Calculations on Mg substituting for Ag in Pd5AgSi in P4/mmm (1 in 4) with r²SCAN+SOC (remark: doubtful: it includes the strain energy of another functional's geometry) yield a substitution energy of -1.7 eV.
With MACE-MPA-0 (machine-learned potential), we obtain for substitutional tellurium on the tin site in stannite copper cadmium tin sulfide in I-42m (on 1 of 4 sublattice sites) a substitution energy of 2.0 eV.
With optB88-vdW, we obtain for As substituting for Cu in La2Cu2O5 in Pbam (1 in 8) (remark: doubtful: it includes the strain energy of another functional's geometry) a substitution energy of 0.0 eV.
Calculations on substitutional cobalt on the palladium site (next to 3 Ag, 6 Pd and 5 Sc) in Sc₃Pd₄Ag in R-3m (on 1 of 16 sublattice sites) with DFT-r2SCAN yield a substitution energy of 1.8 eV.
Calculations on substitutional arsenic on the sulfur site in CuAlSSe in Cc (on 1 of 10 sublattice sites) with DFT-PBEsol yield a substitution energy of 2.1 eV.
Calculations on substitutional arsenic on the silicon site in MnCo₂Si in P4/mmm (on 1 of 8 sublattice sites) with r²SCAN+rVV10 yield a substitution energy of 1.2 eV.
Calculations on substitutional gallium on the boron site in NaBC in P-6m2 (on 1 of 12 sublattice sites) with DFT-HSE06 (remark: doubtful: it includes the strain energy of another functional's geometry) yield a substitution energy of 2.8 eV.
Calculations on substitutional titanium on the niobium site (site 3 of 3) in niobium diselenide in P-6m2 (on 1 of 12 sublattice sites) with rVV10 yield a substitution energy of -0.4 eV.
With DFT-HSE06, we obtain for substitutional tellurium on the sulfur site (2-fold site) in PdGeS₂Se in C2/m (on 1 of 12 sublattice sites) (remark: doubtful: it includes the strain energy of another functional's geometry) a substitution energy of 0.5 eV.
With r²SCAN+SOC, we obtain for substitutional arsenic on the cadmium site in stannite Cu₂CdSnTe₄ (on 1 of 4 sublattice sites) (remark: doubtful: it includes the strain energy of another functional's geometry) a substitution energy of 2.3 eV.
Calculations on substitutional chromium on the rhodium site in L12 TaRh₃ (on 1 of 24 sublattice sites) with rMS-RPBEl (remark: doubtful: it includes the strain energy of another functional's geometry) yield a substitution energy of 1.0 eV.
Calculations on substitutional iodine on the selenium site (site 3 of 4) in a sheet of PtSSe (on 1 of 12 sublattice sites) with DFT-HSE06 (remark: doubtful: it includes the strain energy of another functional's geometry) yield a substitution energy of 1.5 eV.